First-principles data

zinc blende Si0.5Ge0.5, Si self-interstitial (Si_i), an ordered alloy, charge 0, atom: Ge with 2 Ge at 2.43 to 2.63 Å and 5 Si at 2.48 to 2.92 Å, part of the defect | PBEsol ΔSCF on r2SCAN geometries (remark: such values missed their lab check; one k-point can split like atoms by about 0.3 eV) | Ge 2p core-level binding energy shift from the defect-free crystal: -0.03 eV
alpha-quartz SiO2, F-Ge pair (F_i–Ge_Si), charge -1, atom: Ge with 4 O at 1.78 to 1.83 Å and 1 F at 1.84 Å, part of the defect | PBEsol ΔSCF on r2SCAN geometries (remark: such values missed their lab check) | Ge 2p core-level shift with respect to Ge_Si in the 0 charge state: -1.62 eV